DFT results

hexagonal Mn$_2$AsSb in #187, (11-20) facet, 3.7 Å film by r2SCAN meta-GGA → calculated band gap 0.00 eV
rhombohedral Ta$_2$CoAl$_3$ in #166 by DFT (PBEsol) → calculated band gap 0.00 eV
Al4As3Sb in Cm, Si substituting for As (site 3 of 4), 1 in 12 by r2SCAN+SOC (remark: doubtful: it includes the strain energy of another functional's geometry) → substitution energy 2.09 eV
D022 vanadium trialuminide, Cr at the vanadium position, 11.1% Cr by DFT (PBEsol) → lattice constant a 3.737 Å, lattice constant c 8.223 Å, mean distance from the doped site to its 12 nearest neighbours 2.727 Å, change in volume per atom -0.433 %
rhombohedral Nb$_3$MoS$_7$Se in #160, neutral vacancy on the Nb sublattice (site 3 of 3), 36-atom cell, from the pure elements by rVV10 → formation energy 5.32 eV
cubic palladium diselenide in #205, Cr at the Pd position, 1 in 8 by r2SCAN meta-GGA → density of states within about 0.4 eV of the Fermi level 0.558 states/eV per atom, spin polarisation near the Fermi level -1.26 %, net spin moment of the cell 2.622 μB, largest spin moment on one atom 3.108 μB
orthorhombic Pd$_4$Te in #43, (010) facet, 13.2 Å film by vdW-DF-cx → work function 4.62 eV
rhombohedral Al$_6$BP$_7$ in #160, neutral vacancy on the Al sublattice (site 5 of 6), 56-atom cell by DFT (PBEsol) → largest spin moment on one atom 0.265 μB
cubic TiV$_2$Mo in #216, Ag at the Mo position, 25% Ag by DFT (PBEsol) → density of states within about 0.4 eV of the Fermi level 1.322 states/eV per atom
rhombohedral SrPtO$_3$ in #148, (11-20) facet, 8.3 Å film by HSEsol+SOC → ionization energy 5.55 eV
rhombohedral Pd$_3$Cu$_4$ in #148, Ag at the Cu position (next to 8 Cu), 1 in 16 by GAM (remark: doubtful) → density of states within about 0.4 eV of the Fermi level 0.396 states/eV per atom
Hg3Mg6Se4S2Te3 in Cm by r2SCAN meta-GGA → hole mass (harmonic mean over directions) 0.250 m_e, energy of mixing from HgMg2Se2Te and HgMg2S2Te in the P3m1 structure 0.062 meV/atom
ZrTiSi2 in Pmn21, (100) surface, 7.4 Å film by r2SCAN meta-GGA → work function 3.71 eV
orthorhombic Cu$_4$In$_4$Se$_7$S in #44 by r2SCAN+D3(BJ) (remark: doubtful: it includes the strain energy of another functional's geometry) → energy of mixing from CuInS2 and CuInSe2 in the P-4m2 structure 2.685 meV/atom
trigonal Ni$_2$Al$_2$Se$_5$ in #164 by DFT-LDA (remark: not the ground state; doubtful) → calculated band gap 0.00 eV
BaPbHgO2Br2 in Cm, Li substituting for Hg, 1 in 4 by r2SCAN meta-GGA → net spin moment of the cell 1 μB, largest spin moment on one atom 0.207 μB